Simulation summary

ordered Mg0.25Hg0.75Se (P-43m, cubic), V_Mg | HSE06 | (+2/+4) charge transition level above the VBM: 0.16 eV | (+2/+4) charge transition level below the CBM: 0.60 eV | (-2/0) charge transition level above the VBM: 0.64 eV | (-2/0) charge transition level below the CBM: 0.13 eV
CoZr1.5Sn0.5 (I4/mcm, tetragonal), chemically disordered alloy | r²SCAN | E_f: -0.2 eV atom⁻¹
Ba2CaF6 (Immm, orthorhombic) | r²SCAN with HSE06 band edges (remark: only lower bounds) | p-type limit of EF − EV: 0.66 eV | n-type pinning energy below the conduction band minimum: 0.58 eV
corundum (aluminum(III) oxide), Na_Al | r²SCAN with HSE06 band edges (remark: further charges may be stable) | emission FWHM at room temperature for electron capture in charge state -1: 0.87 eV
Ca2Ir3Al9 (Cmcm), neutral Ir vacancy, site 4a at 0 0 0, Ir-rich | r²SCAN | unrelaxed E_form: 4.40 eV | change in net magnetic moment: 0.0 μB
orthorhombic distrontium silicate(100) surface, Sr termination above O, 2 O, Si and Sr2O2 | r²SCAN | surface energy γ: 1.1 J/m2
hafnon (hafnium(IV) silicate), F_O-Y_Hf | HSE06 (remark: the host may rearrange around F_O–Y_Hf(-2); the host may rearrange around F_O(-1)) | pair binding energy for F_O^{-1} + Y_Hf^{-1} ⇌ (F_O–Y_Hf)^{-2} (positive if bound): -0.11 eV
HoAl3 (Pm-3m), (111) surface, ending in HoAl3 over HoAl3 | r²SCAN | isotropic surface stress f (tensile positive): 0.4 N/m
BaPdF4 (I4/mcm), (112) surface, ending in F over 2 F, from the bulk band edges | r²SCAN | ionization energy: 6.5 eV
chalcopyrite zinc tin diphosphide, Sn_Zn + Zn_Sn antisite pair, charge: 0 | r²SCAN | total energy change on exchanging the positions of two nearby atoms: 0.81 eV
CuGa2O(SeO3)3 (Pmna, orthorhombic), neutral V_O, O-rich chemical potentials, position 8i, (x, y, z) = (0.21, 0.18, 0.11) | r²SCAN | formation energy: 2.2 eV
SrSb2F12 (C2, monoclinic) | r²SCAN+rVV10 | nearest-neighbour bond length d(Sb–F): 1.85 Å | nearest-neighbour bond length d(Sr–F): 2.42 Å
K2CdO2 (Pbcn, orthorhombic), N_O | HSE06 | (0/+1) charge transition level above the VBM: 0.76 eV | (0/+1) charge transition level below the CBM: 1.97 eV | (-1/0) charge transition level above the VBM: 2.37 eV | (-1/0) charge transition level below the CBM: 0.35 eV
aluminium orthovanadate(001) surface (P-1, triclinic), 3 O termination above Al | r²SCAN | filled surface-state level above Ev: 0.13 eV | isotropic surface stress f (tensile positive): -1.1 N/m
4H-SiC (P63mc), B on Si's site next to C on Si's site | HSE06 | total magnetization for charge state q = +1: 0 μB | total magnetization for charge state q = 0: 1 μB | total magnetization for charge state q = -1: 0 μB
cristobalite-type boron orthophosphate, Si_B, in the growth regime where the defect forms most readily | r²SCAN with HSE06 band edges | defect formation energy of the +1 charge state for EF at the valence band edge: -3.65 eV | defect formation energy of the 0 charge state for EF at the valence band edge: 3.62 eV | defect formation energy of the -1 charge state for EF at the valence band edge: 9.54 eV | defect formation energy of the -2 charge state for EF at the valence band edge: 17.86 eV | defect formation energy of the -3 charge state for EF at the valence band edge: 26.91 eV
barium hexafluoronickelate(IV) (R-3m, rhombohedral), (11-20) surface plane, 2 F termination above BaNiF2, from the bulk band edges | HSE06 | electron affinity (EA): 6.6 eV
ScAl3C3 (P6_3/mmc, hexagonal), self-trapped electron polaron | r²SCAN (remark: no self-trapped carrier was found) | self-trapping energy: 0.00 eV
wurtzite aluminium nitride (P6_3mc, hexagonal), Y_Al | PBE0 | (0/+1) charge transition level above the VBM: 0.48 eV
Zr8O3N(001) surface (C2/m, monoclinic), half a plane of O termination above 2 Zr | r²SCAN | workfunction: 3.8 eV
La2Hf2O5Te2 (I4/mmm, tetragonal) | r²SCAN+rVV10 | E_exf: 25.3 meV/Å² | energy cost per atom of exfoliating a layer: 38 meV/atom | ionization potential of the 2D sheet: 5.86 eV | monolayer electron affinity: 3.91 eV
low-temperature Ru2Ge3(100) surface, half a plane of Ge termination above Ge and 2 Ru | r²SCAN | workfunction: 4.7 eV
Cs2Na3TlO4(011) surface (P2_1/c, monoclinic), O termination above Na | r²SCAN | calculated surface bandgap Eg: 1.75 eV
beta-Gd2B4O9(10-1) surface, BO termination above O | r²SCAN | on-site magnetic moment μ of the outermost Gd atoms: 6.83 μB
barium metasilicate (R-3m, rhombohedral), Si_i | r²SCAN with HSE06 band edges (remark: further charges may be stable) | (+2/+4) charge transition level above the VBM: 1.66 eV | (+2/+4) charge transition level below the CBM: 3.65 eV | (+1/+2) charge transition level above the VBM: 3.96 eV | (+1/+2) charge transition level below the CBM: 1.35 eV | (0/+1) charge transition level above the VBM: 4.14 eV | (0/+1) charge transition level below the CBM: 1.17 eV
h-boron nitride (P6_3/mmc, hexagonal), C_N-Mg_B | HSE06 | pair binding energy for p-type limit, EF = Ev (positive if bound): 0.80 eV | pair binding energy for neutral pair from neutral constituents (positive if bound): 1.07 eV
sodium metaphosphate (P-1, triclinic), O_i, in the growth regime where the defect forms most readily | r²SCAN with HSE06 band edges | E_form (EF at midgap): 2.32 eV
Ag2BiSbSe4 (Imma, orthorhombic), Te_Sb | r²SCAN with HSE06 band edges (remark: further charges may be stable) | number of unpaired electrons per defect of charge +1: 0.00 | number of unpaired electrons per defect of charge 0: 1
t-zirconium(IV) oxide, Ni_Zr | DD-RSH-CAM | emission FWHM at room temperature for electron capture in charge state -1: 0.80 eV
CaCN2 (R-3m), N vacancy | r²SCAN with HSE06 band edges | number of unpaired electrons per defect of charge +1: 0.00 | number of unpaired electrons per defect of charge 0: 1 | number of unpaired electrons per defect of charge -1: 2
MnP-type palladium monogermanide (Pnma, orthorhombic), dilute B_Ge | r²SCAN (remark: with a chemical potential of -0.11 eV for the replaced atom) | E_sol relative to the pure solute element: 1.55 eV
HfSnO4(110) surface (Cmmm, orthorhombic), O termination above Sn, from the bulk band edges | HSE06 | electron affinity (EA): 5.1 eV